First-principles data

r2SCAN meta-GGA gives a Ga atom (bonded to 4 O; 2.49 Å from the defect) at an O vacancy holding two H (charge +2; as one H on metal and a hydroxyl; the missing O was bonded to 2 In, 1 Ga and 1 Zn; nearest metals In at 2.0 Å, In at 2.2 Å, Ga at 2.2 Å, Zn at 2.9 Å and Ga at 3.4 Å) in amorphous In-Ga-Zn oxide (In:Ga:Zn = 3:1:2) (remark: such values missed their lab check; a learned potential made the glass) a quadrupole coupling C_Q of ⁷¹Ga of -12.0 MHz and a field-gradient asymmetry η of 0.83. HSE06 on r2SCAN geometries gives a Ga atom (bonded to 5 O; 3.46 Å from the defect) at interstitial H (charge -1; as a hydroxyl; nearest metals Ga at 2.3 Å, Zn at 2.4 Å, Ga at 2.7 Å, Ga at 2.8 Å and Zn at 2.9 Å) in amorphous oxide of Ga and Zn in the atomic ratio 1:2 (remark: such values missed their lab check; a learned potential made the glass; metals trap two of the electrons, and in HSE06 such forms are almost never as stable as charge +1) a quadrupole coupling C_Q of ⁷¹Ga of -10.1 MHz. HSE06 on r2SCAN geometries gives a Ga atom (bonded to 4 O; 3.23 Å from the defect) at an O vacancy (charge 0; the missing O was bonded to 2 Ga and 2 Zn; nearest metals Zn at 1.6 Å, Ga at 1.6 Å, Zn at 2.2 Å, Ga at 2.3 Å and Ga at 3.2 Å) in amorphous Ga-Zn oxide (Ga:Zn = 5:1) (remark: such values missed their lab check; a learned potential made the glass) a quadrupole coupling C_Q of ⁷¹Ga of 11.5 MHz. r2SCAN meta-GGA predicts that a Ga atom (bonded to 4 O and 1 H; to 4 O without the defect; 1.68 Å from the defect) at interstitial H (charge -1; as H on metal; nearest metals Zn at 1.6 Å, Ga at 1.7 Å, Zn at 3.0 Å, Zn at 3.2 Å and Ga at 3.3 Å) in am-InGaZnO4 (remark: such values missed their lab check; a learned potential made the glass; usually not the lowest form at this charge) has a quadrupole coupling C_Q of ⁷¹Ga of 14.3 MHz and a field-gradient asymmetry η of 0.55. r2SCAN meta-GGA gives a Ga atom (bonded to 4 O; 3.26 Å from the defect) at interstitial H (charge -1; as a hydroxyl; nearest metals Zn at 2.4 Å, Ga at 2.5 Å, Zn at 3.0 Å, In at 3.2 Å and Ga at 3.3 Å) in In-Ga-Zn oxide (amorphous, 4:2:3 metal atomic ratio) (remark: such values missed their lab check; a learned potential made the glass; it may ionize in a larger cell; metals trap two of the electrons, and in HSE06 such forms are almost never as stable as charge +1; includes a lasting rearrangement of the glass) a quadrupole coupling C_Q of ⁷¹Ga of 17.5 MHz and a field-gradient asymmetry η of 0.37. LAK on r2SCAN geometries predicts that a Ga atom (bonded to 5 O; 3.67 Å from the defect) at interstitial H (charge -1; as H on metal; nearest metals Ga at 1.6 Å, In at 2.7 Å, Zn at 2.8 Å, In at 3.1 Å and Ga at 3.5 Å) in In-Ga-Zn oxide (amorphous, 2:2:1 metal atomic ratio) (remark: such values missed their lab check; a learned potential made the glass; usually not the lowest form at this charge; includes a lasting rearrangement of the glass) has a quadrupole coupling C_Q of ⁷¹Ga of 11.4 MHz. HSE06 on r2SCAN geometries gives a Ga atom (bonded to 4 O; 2.42 Å from the defect) at interstitial H (charge -1; as a hydroxyl; nearest metals Ga at 2.4 Å, Ga at 2.5 Å, In at 2.6 Å, Ga at 2.7 Å and In at 2.9 Å) in In-Ga-Zn oxide (amorphous, 1:4:1 metal atomic ratio) (remark: such values missed their lab check; a learned potential made the glass; metals trap two of the electrons, and in HSE06 such forms are almost never as stable as charge +1; includes a lasting rearrangement of the glass) a quadrupole coupling C_Q of ⁷¹Ga of 11.7 MHz. r2SCAN meta-GGA predicts that a Ga atom (with a share of the trapped electrons; neighbours O at 1.87, 1.90 and 1.93 Å; nearest metal Ga at 2.46 Å; 1.66 Å from the defect) at an O vacancy (charge 0; the missing O was bonded to 3 Ga; nearest metals Ga at 1.7 Å, Ga at 1.9 Å, Ga at 3.1 Å, Ga at 3.2 Å and Ga at 3.7 Å) in am-Ga2O3 (remark: such values missed their lab check; a learned potential made the glass; includes a lasting rearrangement of the glass; the sign means little, as η is near 1) has a quadrupole coupling C_Q of ⁷¹Ga of 14.2 MHz and a field-gradient asymmetry η of 0.85. LAK on r2SCAN geometries predicts that a Ga atom (bonded to 4 O at 1.82 to 1.99 Å) in In-Ga-Zn oxide (amorphous, 1:3:2 metal atomic ratio) (quenched, defect-free, sample ID 5) (remark: such values missed their lab check; a learned potential made the glass) has a quadrupole coupling C_Q of ⁷¹Ga of 25.5 MHz. LAK on r2SCAN geometries gives a Ga atom (with a share of the trapped electrons; neighbours O at 1.86, 1.88 and 1.89 Å; nearest metal Ga at 2.56 Å; 1.65 Å from the defect) at an O vacancy (charge 0; the missing O was bonded to 4 Ga; nearest metals Ga at 1.3 Å, Ga at 1.6 Å, Ga at 2.3 Å, Ga at 2.3 Å and Ga at 3.4 Å) in amorphous oxide of In and Ga in the atomic ratio 1:5 (remark: such values missed their lab check; a learned potential made the glass) a quadrupole coupling C_Q of ⁷¹Ga of 10.2 MHz and a field-gradient asymmetry η of 0.52. r2SCAN meta-GGA predicts that a Ga atom (bonded to 4 O; 3.32 Å from the defect) at interstitial H (charge +1; as a hydroxyl; nearest metals In at 2.7 Å, In at 2.8 Å, In at 2.9 Å, In at 2.9 Å and In at 3.0 Å) in In-Ga-Zn oxide (amorphous, 2:3:1 metal atomic ratio) (remark: such values missed their lab check; a learned potential made the glass) has a quadrupole coupling C_Q of ⁷¹Ga of 11.7 MHz and a field-gradient asymmetry η of 0.30. r2SCAN meta-GGA predicts that a Ga atom (bonded to 4 O at 1.81 to 1.88 Å) in amorphous oxide of In and Ga in the atomic ratio 1:1 (quenched, defect-free, sample ID 2) (remark: such values missed their lab check; a learned potential made the glass) has a quadrupole coupling C_Q of ⁷¹Ga of 14.8 MHz and a field-gradient asymmetry η of 0.46.